crystal; space group; case; functional; remark; isotropic ¹⁷O hyperfine coupling a [MHz]; axial ¹⁷O hyperfine coupling b (A∥ = a + 2b) [MHz]
monoclinic hafnium oxide; P2₁/c; Hᵢ–Sc_Hf pair, charge -1, spin 1/2, about C1 symmetry, nucleus: O with 1 H at 0.99 Å, 1 Sc at 2.12 Å and 2 Hf at 2.19 to 2.21 Å, 2.19 Å from the atom with the most spin; r²SCAN on HSE06 geometries; "this charge is never the stable one; in a test radical the isotropic part was over 25% off the all-electron value"; -40.6; -9.15